According to HSE06 ΔSCF on r2SCAN geometries, an In atom (neighbours O at 2.08, 2.11, 2.17, 2.25 and 2.35 Å; H at 1.81 Å; nearest metal Zn at 3.03 Å; 1.81 Å from the defect) at interstitial H (charge -1; as H on metal; nearest metals In at 1.8 Å, In at 1.8 Å, In at 3.2 Å, In at 3.5 Å and In at 3.6 Å) in amorphous In-Zn mixed oxide with a molar In-to-Zn ratio of 2:1 (remark: not checked against measurements; a learned potential made the glass; usually not the lowest form at this charge; includes a lasting rearrangement of the glass; without the cell's charged background, about 0.2 eV higher per unit of positive charge) has a ΔBE(In 3d) relative to the In mean in the defect-free film of -0.29 eV. At the LAK ΔSCF on r2SCAN geometries level, an In atom (neighbours O at 2.07, 2.14, 2.15, 2.15 and 2.19 Å; nearest metal Zn at 3.02 Å; 2.54 Å from the defect) at an O vacancy (charge +2; the missing O was bonded to 2 In and 1 Zn; nearest metals Zn at 2.1 Å, In at 2.5 Å, In at 2.5 Å, Zn at 2.6 Å and In at 3.4 Å) in amorphous In-Zn mixed oxide with a molar In-to-Zn ratio of 5:1 (remark: not checked against measurements; a learned potential made the glass; without the cell's charged background, about 0.2 eV higher per unit of positive charge) shows a ΔBE(In 3d) relative to the In mean in the defect-free film of -0.05 eV.